Calculated properties

GaWNb₁₄ (P4/mmm) / DFT (r2SCAN) / zz component of the W electric-field-gradient tensor in its principal axis system 3.06 ×10²¹ V/m² / η of the EFG at W 0.00 / zz component of the Ga electric-field-gradient tensor in its principal axis system -0.29 ×10²¹ V/m² / η of the EFG at Ga 0.00 / magnitude of CQ(Ga) 1.19 MHz / highest Ga NQR frequency 0.596 MHz
NiGaTe (R-3m) / r2SCAN+rVV10 / unscreened Drude plasma energy 4.74 eV / minimum principal-axis bare plasma energy ħω_p,min 3.44 eV / ħω of the lowest plasmon 17.09 eV / solar absorptivity of the opaque material 48 % / visible light transmittance of a 10 nm film 34 % / energy width ΔE of the hyperbolic window 0.00 eV
Sc2Co17C2 (C2/m) / DFT (r2SCAN) / distance between the nearest cobalt and carbon atoms 1.86 Å / distance between nearest cobalt atoms 2.35 Å / distance between the nearest scandium and carbon atoms 2.35 Å
AmCuRaS₃ (Cmcm) / DFT (r2SCAN) / Am spin moment magnitude (with SOC) 5.67 μB / total spin moment M_spin with spin–orbit coupling (SOC) 5.85 μB per formula unit
ScPd3Ge2 (C2/m) / DFT (r2SCAN) / density of states at the Fermi level 0.51 per eV per atom
Bi₂LiKF₈ (P1̄) / r2SCAN + SOC / spin splitting ΔEVB 0.00 meV / linear-in-k valence-band spin-splitting parameter 0.00 eV Å / spin splitting ΔCB 0.00 meV / SOC-induced spin-splitting parameter α (conduction band) 0.00 eV Å
Y2Pt3Al4Si (P-4m2) / DFT (r2SCAN) / energy width ΔE of the hyperbolic window 0.00 eV / mean imaginary part of the interband dielectric function from 800 to 2500 nm 34
LaCuGa5 (P4/mmm) / DFT (r2SCAN) / occupation n_4s per Ga atom 1.2 / occupied Ga 4s band center relative to the Fermi level -6.03 eV / occupation n_4p per Ga atom 1.9 / occupied Ga 4p band center relative to the Fermi level -3.39 eV